{"formula": "Ba1 Ca1 Cr4 O8", "sg": "Cmc2_1, #36", "xc": "r²SCAN", "magnetic moment per atom [μ_B/atom]": 0.00}
{"formula": "Al3 O6 Sc1", "sg": "Cm, #8", "xc": "TPSS", "atomic volume [A^3/atom]": 10.4}
{"formula": "cubic perovskite BaZrO3", "case": "-1% biaxial strain in the (111) plane", "xc": "GGA-PBEsol", "strain energy [meV atom⁻¹]": 2.781, "half-trace of the in-plane stress tensor (compression negative) [GPa]": -3.102}
{"formula": "C1 Nb1 Ta1", "sg": "P-3m1, #164", "case": "-1.5% biaxial strain in the (11-20) plane", "xc": "LDA", "remark": "doubtful", "strain energy [meV atom⁻¹]": 9.935}
{"formula": "Al3 Ga2 In1 N6", "sg": "Cm, #8", "case": "+2.4% biaxial strain in the (010) plane", "xc": "PET-OMat-S (machine-learned potential)", "atomic volume [A^3/atom]": 12.2}
{"formula": "O6 Ru1 Sr2 Ti1", "sg": "P4/mmm, #123", "case": "-1.5% uniaxial strain along [100]", "xc": "SevenNet-l3i5 (machine-learned potential)", "strain energy [meV atom⁻¹]": 1.760, "uniaxial tensile stress (negative in compression) [GPa]": -3.053}
{"formula": "Fe4Co5Pt", "sg": "Cmmm", "case": "+0.5% uniaxial strain along [001]", "xc": "LDA", "electronic density of states near the Fermi level (within about 0.2 eV) [states/eV per atom]": 1.047, "spin polarisation of the electronic states near the Fermi level [%]": -63.08, "highest spin magnetic moment among all atomic sites [μ_B]": 2.613}
{"formula": "SnGe3C4", "sg": "R-3m", "xc": "PW91", "remark": "doubtful: it includes the strain energy of another functional's geometry", "ΔE_f [eV per atom]": 0.68}
{"formula": "Al1 B2 Ga1 N4", "sg": "Amm2, #38", "case": "+1% uniaxial strain along [001]", "xc": "LDA", "hole effective mass m_h* harmonically averaged over directions [m_e]": 0.629}
{"formula": "In2 S1 Se1", "sg": "P-6m2, #187", "xc": "PBE+D3(BJ)", "hole effective mass m_h* harmonically averaged over directions [m_e]": 0.173}
{"formula": "Ba2 Ca1 S6 W1", "sg": "I4/m, #87", "case": "+1% biaxial strain in the (100) plane", "xc": "GGA-PBEsol", "remark": "doubtful: the gap is so narrow that the bands may be inverted", "electron effective mass [m_e]": 0.40}
{"formula": "N8 Pb1 Si5", "sg": "R-3m, #166", "case": "+1.5% biaxial strain in the (0001) plane", "xc": "HSE06@PBE", "calculated energy gap [eV]": 2.07}
{"formula": "W2MoO9", "sg": "Cmmm", "case": "+0.75% uniaxial strain along [001]", "xc": "GGA-PBEsol", "atomic volume [A^3/atom]": 15.1}
{"formula": "BaSrScTaO6", "sg": "P42/mmc", "xc": "GGA-PBE", "electron effective mass [m_e]": 0.55}
{"formula": "Al1 In1 Mg1 O4", "sg": "Imma, #74", "case": "+1% uniaxial strain along [001]", "xc": "GGA-PBEsol", "longest Al bond length in the first coordination shell [Å]": 1.987, "average strain perpendicular to the loading direction [%]": -0.373}
{"formula": "Au1 I1", "sg": "P4_2/ncm, #138", "xc": "r²SCAN+rVV10", "wavenumber of the lowest-lying optical phonon at the Brillouin zone centre (negative if imaginary) [cm⁻¹]": 17.70}